- the aqueous cleavage of the Si-O bond of Si(CH3)2(OSi(CH3)3)-OSi(CH3)3 by acid hydrolysis with H3O⁺, 3 further explicit waters, etchant at 1 mol/L, an alternative to the lowest path found, associative path: LC-ωPBE-D3(BJ)/SMD//B3LYP-D4 (remark: this method missed its lab check; probably too high, as the hydronium must stay beside the bond) Δ‡G at 25 °C (greatest increase from the reactants or any preceding local minimum) 93.5 kJ/mol
- the aqueous cleavage of the Si-O bond of Si(OH)3-OPO(OH)2 (a cluster model of phosphosilicate glass) by HF, 3 further explicit waters, etchant at 1 mol/L, associative path: PBE0-D3(BJ)/SMD//B3LYP-D4 (remark: this method missed its lab check) Δ‡G at 25 °C (greatest increase from the reactants or any preceding local minimum) 41.1 kJ/mol, log10 k (Eyring, per bond, k in s⁻¹, 25 °C, 1 M etchant) 5.6
- scission by aqueous HF2⁻ of the Hf–N bond in a Hf(OH)3-NH2 cluster modeling the oxidized surface of hafnium nitride, 3 further explicit waters, etchant at 1 mol/L, a path on which the metal first binds the new group: LC-ωPBE-D3(BJ)/SMD//B3LYP-D4 (remark: this method missed its lab check; the metal has fewer neighbors than in many solids, so may react far more easily than its film; the metal may hold too few waters; ωB97M-V's barriers on metals are below measured ones) Δ‡G at 25 °C (greatest increase from the reactants or any preceding local minimum) 56.0 kJ/mol, log10 k (Eyring, per bond, k in s⁻¹, 25 °C, 1 M etchant) 3.0
- aqueous cleavage of the Hf-O bond of Hf(OH)3-OTi(OH)3 (a cluster model of doped or mixed HfO2) by H2O2 (keeping its O-O bond), 3 further explicit waters, etchant at 1 mol/L, a path on which the metal first binds the new group: PBE0-D3(BJ)/SMD//B3LYP-D4 (remark: this method missed its lab check; the metal has fewer neighbors than in many solids, so may react far more easily than its film; the metal may hold too few waters; ωB97M-V's barriers on metals are below measured ones; forms with a further bridge, which can be much lower, were left out) effective activation Gibbs energy at 25 °C (maximum rise above the lowest preceding minimum, reactants and off-path minima included) 63.3 kJ/mol, log10 k (Eyring, per bond, k in s⁻¹, 25 °C, 1 M etchant) 1.7
- aqueous Si(OH)3-NHCH3 + H3PO4 reaction (Si–N cleavage, SiCN cluster model), 3 further explicit waters, etchant at 1 mol/L, associative path: PBE0-D3(BJ)/SMD//B3LYP-D4 (remark: this method missed its lab check; ωB97M-V's Si-N barriers are far below those from measured etch rates) Δ‡G at 25 °C (greatest increase from the reactants or any preceding local minimum) 28.6 kJ/mol, log10 k (Eyring, per bond, k in s⁻¹, 25 °C, 1 M etchant) 7.8
- scission by aqueous HF2⁻ of the Hf–N bond in a Hf(OH)3-NHHf(OH)3 cluster modeling the oxidized surface of hafnium nitride, 3 further explicit waters, etchant at 1 mol/L, a path on which the metal first binds the new group: ωB97M-V/C-PCM//B3LYP-D4 (remark: this method missed its lab check; the metal has fewer neighbors than in many solids, so may react far more easily than its film; the metal may hold too few waters; ωB97M-V's barriers on metals are below measured ones; forms with a further bridge, which can be much lower, were left out) effective activation Gibbs energy at 25 °C (maximum rise above the lowest preceding minimum, reactants and off-path minima included) 99.1 kJ/mol, log10 k (Eyring, per bond, k in s⁻¹, 25 °C, 1 M etchant) -4.6
- splitting of the silicon–fluorine bond of Si(SiH3)3–F (a cluster mimicking silicon etched with a halogen) by OH⁻ in water, 1 further explicit water, etchant at 1 mol/L, associative path: PBE0-D3(BJ)/SMD//B3LYP-D4 (remark: this method missed its lab check; rough, as its top isn't a saddle; with so few waters the separated reactants lie too high, so the etchant seems too reactive) Δ‡G at 25 °C (greatest increase from the reactants or any preceding local minimum) 33.1 kJ/mol, log10 k (Eyring, per bond, k in s⁻¹, 25 °C, 1 M etchant) 7.0
- breaking of the Si-N bond of the SiN_x model cluster Si(NHSiH3)2(NH2)-NHSiH3 by the HF/H3O⁺ pair in water, 3 further explicit waters, etchant at 1 mol/L, its parts already together, associative path: LC-ωPBE-D3(BJ)/SMD//B3LYP-D4 (remark: this method missed its lab check; probably overstates the barrier, as another protonated group would leave first; ωB97M-V's Si-N barriers are far below those from measured etch rates) Δ‡G at 25 °C (greatest increase from the reactants or any preceding local minimum) 34.6 kJ/mol, log₁₀(k_TST/s⁻¹) per bond (25 °C, [preassociated etchant] = 1 M) 6.7
- Zr–N bond cleavage in Zr(OH)3-NH2 (a cluster model of an oxidized zirconium nitride surface) by HCl in aqueous solution, 3 further explicit waters, etchant at 1 mol/L, its parts already together, a path on which the metal first binds the new group: ωB97M-V/C-PCM//B3LYP-D4 (remark: this method missed its lab check; the metal has fewer neighbors than in many solids, so may react far more easily than its film; the metal may hold too few waters; ωB97M-V's barriers on metals are below measured ones) Δ‡G at 25 °C (greatest increase from the reactants or any preceding local minimum) 69.3 kJ/mol, log₁₀(k_TST/s⁻¹) per bond (25 °C, [preassociated etchant] = 1 M) 0.7
- the aqueous cleavage of the Si-C bond of SiF3-CH3 (a cluster model of a low-k organosilicate) by acid hydrolysis with H3O⁺, 3 further explicit waters, etchant at 1 mol/L, associative path: r2SCAN-D4/SMD//B3LYP-D4 (remark: this method missed its lab check; probably too high, as the hydronium must stay beside the bond) Δ‡G at 25 °C (greatest increase from the reactants or any preceding local minimum) 164.7 kJ/mol, log10 k (Eyring, per bond, k in s⁻¹, 25 °C, 1 M etchant) -16.1
- the aqueous cleavage of the Si-N bond of Si(OH)3-NHSiH3 (a cluster model of silicon nitride) by acid hydrolysis with H3O⁺, 3 further explicit waters, etchant at 1 mol/L, an alternative to the lowest path found, associative path: ωB97M-V/C-PCM//B3LYP-D4 (remark: this method missed its lab check; ωB97M-V's Si-N barriers are far below those from measured etch rates) Δ‡G at 25 °C (greatest increase from the reactants or any preceding local minimum) 43.7 kJ/mol
- the aqueous cleavage of the Si-C bond of Si(OH)3-CH3 (a cluster model of a low-k organosilicate) by HF2⁻, 3 further explicit waters, etchant at 1 mol/L, an alternative to the lowest path found, associative path: r2SCAN-D4/SMD//B3LYP-D4 (remark: this method missed its lab check) Δ‡G at 25 °C (greatest increase from the reactants or any preceding local minimum) 143.5 kJ/mol